## tetragonal ordered Mg$_{0.2}$Zn$_{0.8}$S$_{0.6}$Se$_{0.4}$ (space group I$\bar{4}$m2)
r2SCAN results
formation energy: -1.03 eV per atom

## B19 TiAu, uniaxially strained by +1.5% along [010]
TASK results
net magnetic moment: 0.76 μB per atom

## tetragonal Pd$_{5}$Ni$_{2}$Sb (space group I4/mmm)
LDA results
density of states within about 0.2 eV of the Fermi level: 1.172 states/eV per atom
spin polarisation near the Fermi level: -67.87 %
largest spin moment on one atom: 0.556 μB

## monoclinic PdCoNiAuIn$_{6}$ (space group Pm), +3% biaxial strain in (001), no Poisson relaxation
r2SCAN results
mean distance to the nearest neighbour: 2.751 Å
shortest distance from In to its first shell of neighbours: 2.726 Å
longest distance from In to its first shell of neighbours: 3.492 Å

## BeZnSnGeP4 (space group Aem2)
PBEsol results
remark: doubtful: it relaxed to a cell whose proportions differ from the given one's by over 8%
volume: 19.7 Å³ per atom

## rhombohedral Mg$_{3}$Ga$_{2}$O$_{6}$ (space group R3m)
SevenNet-l3i5 (machine-learned potential) results
remark: without LO-TO splitting
highest zone-center phonon frequency: 640 cm⁻¹

## CsCl-type NiMn
PBEsol+DMFT results
largest lasting moment of a d shell in the paramagnet: 3.536 μB
largest instantaneous moment of a d shell: 3.686 μB

## orthorhombic Zn$_{2}$OCl$_{2}$ (space group Fddd), uniaxially strained by +0.5% along [001]
r2SCAN results
remark: doubtful
hole mass (harmonic mean over directions): 1.284 m_e

## orthorhombic AuAgSn$_{4}$ (space group Imma)
r2SCAN results
density of states within about 0.4 eV of the Fermi level: 0.407 states/eV per atom

## tetragonal WMo$_{2}$Pt$_{2}$ (space group I4mm)
AM05 results
density of states within about 0.2 eV of the Fermi level: 0.570 states/eV per atom

## tetragonal Mn$_{7}$Sn (space group I4/mmm)
PBEsol results
remark: not the ground state; doubtful
elastic constant C13: 136.0 GPa
elastic constant C33: 244.9 GPa
elastic constant C44: 132.0 GPa
largest spin moment on one atom: 2.297 μB
Poisson's ratio (Hill average): 0.270
longitudinal speed of sound in a polycrystal: 5.788 km/s

## RuCuAl4 (space group C2/m), +1.5% uniaxial strain along [100]
r2SCAN results
density of states within about 0.2 eV of the Fermi level: 0.213 states/eV per atom
energy relative to the unstrained cell: 1.682 meV/atom
uniaxial stress, positive in tension: 2.453 GPa

## trigonal InPbIO$_{6}$ (space group P312)
PBEsol results
formation energy: -1.03 eV per atom

## α-WSnO$_{4}$, [010], [001] shear strain component = +1.2%
r2SCAN results
mean electron effective mass: 2.63 electron masses

## tetragonal ordered Ga$_{0.2}$Al$_{0.8}$P$_{0.4}$As$_{0.6}$ (space group I$\bar{4}$m2)
SG4 results
elastic constant C13: 59.50 GPa
elastic constant C33: 116.1 GPa
elastic constant C44: 53.45 GPa
Poisson's ratio (Hill average): 0.275
Vickers hardness (empirical estimate): 6.281 GPa
longitudinal speed of sound in a polycrystal: 6.138 km/s

## tetragonal Sr$_{2}$NiO$_{2}$ClI (space group I4mm)
r2SCAN results
formation energy: -2.22 eV per atom